We ran PBEsol on HSE06 geometries on the complex formed by substitutional boron on the carbon site and substitutional aluminum on the silicon site (BC–AlSi) in 4H-silicon carbide (4H polytype, charge -1, spin 1/2, on the hexagonal site of Si and the quasi-cubic site of C, about Cs symmetry, nucleus: Si with 3 C at 1.89 to 1.91 Å and 1 B at 1.91 Å, 1.91 Å from the atom with the most spin, mean of 2 alike) (remark: the isotropic part lacks core polarization) and found that its isotropic ²⁹Si hyperfine coupling a is 13.0 MHz and its axial ²⁹Si hyperfine coupling b (A∥ = a + 2b) is -2.08 MHz. We ran DD-PBE0 on HSE06 geometries on the complex formed by a substitutional sulfur impurity and a substitutional bismuth impurity (SSi–BiSi) in silicon (charge 0, spin 1/2, about Cs symmetry, nucleus: Si with 4 Si at 2.34 to 2.36 Å, 5.82 Å from the atom with the most spin, mean of 2 alike) (remark: probably depends on the cell's size; the isotropic part lacks core polarization) and found that its isotropic ²⁹Si hyperfine coupling a is -18.8 MHz and its axial ²⁹Si hyperfine coupling b (A∥ = a + 2b) is -0.45 MHz.